compound	symmetry	system	method	remark	result	experiment
AlBiO₆PbTi	R3m	-	HSE	-	calculated minimum direct band gap 3.98 eV; calculated SOC-corrected band gap 3.64 eV	-
Al₂MoTi	I4/mmm	(112) surface	r²SCAN	-	work function φ 4.51 eV	-
Ir₄K₁₂O₁₇	Pmm2	-	r²SCAN	the magnetic order is undecided	maximum on-site magnetic moment 0.66 μB; Js 0.08 T; energy change from FM to the most stable non-FM ordering -3 meV per magnetic atom	-
Rh₂SnTe	P2₁/c	(100) surface	r²SCAN	-	r2SCAN molecular adsorption energy of H₂ -0.14 eV	-
SbP8	C2/m	-	r2SCAN+rVV10	-	V/N 21.5 Å3/atom	-
La₂Mg₂O₁₂SbSr₂Ta	P2₁	(211) surface	r²SCAN	may be polar	surface energy σ 1.44 J/m2	-
BaBe2As2	I4/mmm	-	HSE	-	calculated minimum direct band gap 0.77 eV; calculated SOC-corrected band gap 0.53 eV	-
BaCo₂La₂O₈Th	P4/mmm	-	HSE	-	calculated minimum direct band gap 2.81 eV; crystallographic density Dx 7.19 g/cc; energy above the lowest-energy combination of other phases 55 meV/atom	-
Ni₂Si₂Sm	I4/mmm	(103) surface, non-spin-polarized	r²SCAN	-	surface energy σ 1.52 J/m2	-
BaIrSb₂	Cmcm	-	r2SCAN+rVV10	-	shear modulus 35 GPa; Young's modulus E 91 GPa	-
epsilon-NbN	P63/mmc	-	r²SCAN	-	crystallographic density Dx 8.17 g/cc; energy above the lowest-energy combination of other phases 246 meV/atom; cohesion energy 6.70 eV per atom; D(EF) 0.65 per eV per atom	NbN (NaCl type, Fm-3m): cohesive energy 7.49 eV per atom; NbN (cubic, Fm-3m): density 8.47 g/cm³ (298 K)
Na₂Os₄P₂Si₂Th	I4/mmm	-	r²SCAN	-	D(EF) 0.378 per eV per atom	-
orthorhombic antiperovskite OSiSr₃	-	non-spin-polarized	HSE	-	formation energy from the elements -1.30 eV per atom	-
AuPd₂Y₅	I4/mcm	-	r²SCAN	-	shear modulus 11 GPa; Young's modulus E 31 GPa	-
IrNNa₂	P3₁12	-	r²SCAN	-	crystallographic density Dx 5.98 g/cc; energy above the lowest-energy combination of other phases 42 meV/atom; cohesion energy 3.70 eV per atom	-
MnMo₂O₁₂Sc₂	Pbcn	(100) surface, slab: large	the study of adsorption in HSE06+D4 (starting from r2SCAN's structures)	-	OH adsorption energy (HSE06+D4) 2.16 eV	-